Simulation summary

With PBEsol, we obtain for In3NAs2 [P3m1] (-1.5% uniaxial strain along [0001]) an average strain perpendicular to the loading direction of 0.476 %.

Calculations on monoclinic Sn₂TaNbO₇ [#8] (under uniaxial strain of +2% in the [001] direction) with r²SCAN yield an average strain perpendicular to the loading direction of -0.586 %.

Calculations on GaAl2N3 [P3m1] (-2% uniaxial strain along [0001]) with r²SCAN yield an average strain perpendicular to the loading direction of 0.337 %.

Calculations on tetragonal VRu₂Zn [#123] (under uniaxial strain of -1.5% in the [110] direction) with r²SCAN yield an average strain perpendicular to the loading direction of 0.519 %.

With r²SCAN, we obtain for rhombohedral CdAl₄P₄Te [#160] (under uniaxial strain of -2% in the [112̄0] direction) an average strain perpendicular to the loading direction of 0.491 %.

With r²SCAN, we obtain for hexagonal Ta₄Cr₃ [#191] (under uniaxial strain of +1.2% in the [0001] direction) an average strain perpendicular to the loading direction of -0.279 %.

Calculations on trigonal ZrPtSe₂Te₂ [#156] (under uniaxial strain of -0.75% in the [112̄0] direction) with r²SCAN+D3(BJ) yield an average strain perpendicular to the loading direction of 0.217 %.

Calculations on tetragonal InAl₂P₃ [#119] (under uniaxial strain of +1% in the [001] direction) with r²SCAN yield an average strain perpendicular to the loading direction of -0.329 %.

With r²SCAN, we obtain for tetragonal Ta₃In [#123] (under uniaxial strain of +1.6% in the [001] direction) an average strain perpendicular to the loading direction of -0.482 %.

With r²SCAN+D3(BJ), we obtain for Hf2Se3Te [P3m1] (-2.25% uniaxial strain along [1-100]) an average strain perpendicular to the loading direction of 0.429 %.

With r²SCAN, we obtain for triclinic CuNb₂S₅O [#1] (under uniaxial strain of +1.5% in the [010] direction) an average strain perpendicular to the loading direction of -0.411 %.

With r²SCAN+rVV10, we obtain for hexagonal TiWS₂Te₂ [#187] (under uniaxial strain of +1% in the [112̄0] direction) an average strain perpendicular to the loading direction of -0.214 %.

Calculations on BaAl2O4 [P6322] (+0.75% uniaxial strain along [1-100]) with HSE06 yield an average strain perpendicular to the loading direction of -0.198 %.

Calculations on rhombohedral AlBN₂ [#160] (under uniaxial strain of +0.75% in the [0001] direction) with r²SCAN yield an average strain perpendicular to the loading direction of -0.105 %.

Calculations on rhombohedral GaS (gallium(II) sulfide) [#166] (under uniaxial strain of -1% in the [0001] direction) with r²SCAN+D3(BJ) yield an average strain perpendicular to the loading direction of 0.083 %.

With r²SCAN, we obtain for L10 IrMn [#123] (under uniaxial strain of +0.75% in the [001] direction) an average strain perpendicular to the loading direction of -0.252 %.